Calculated properties

amorphous HfO₂ layer between (001)-oriented TaN electrodes with an additional 4.8 oxygen atoms per square nanometre, Ta atom (bonded to 5 N at 2.22 to 2.29 Å; 4.5 Å into the electrode from the electrode's outer plane) in a stack by r²SCAN ΔSCF (remark: atoms' shifts narrowly missed their lab check; one small model of the interface; the stack has a lower, rebuilt form) → Ta 4f binding energy relative to gas-phase TaF₅ (solid referenced to the Fermi level, gas to the vacuum level) -12.14 eV, Ta 4f chemical shift from the mean binding energy in the electrode interior -0.28 eV
amorphous SiO2 between TaN(001) electrodes with 4.0 more O per nm², Ta atom (bonded to 6 N at 2.14 to 2.26 Å; 4.4 Å into the electrode from the electrode's outer plane) in a stack by LAK ΔSCF on r²SCAN geometries (remark: atoms' shifts narrowly missed their lab check; one small model of the interface) → Ta 4f binding energy relative to gas-phase TaF₅ (solid referenced to the Fermi level, gas to the vacuum level) -11.71 eV, Ta 4f chemical shift from the mean binding energy in the electrode interior 0.03 eV
amorphous Al₂O₃ layer between (001)-oriented TaN electrodes with an additional 4.8 oxygen atoms per square nanometre, Ta atom (bonded to 1 O at 2.11 Å, 5 N at 2.21 to 2.33 Å and 1 Ta at 2.73 Å; in the electrode's outer plane) in a stack by LAK ΔSCF on r²SCAN geometries (remark: atoms' shifts narrowly missed their lab check; one small model of the interface; the stack has a lower, rebuilt form) → Ta 4f binding energy relative to gas-phase TaF₅ (solid referenced to the Fermi level, gas to the vacuum level) -11.84 eV, Ta 4f chemical shift from the mean binding energy in the electrode interior -0.19 eV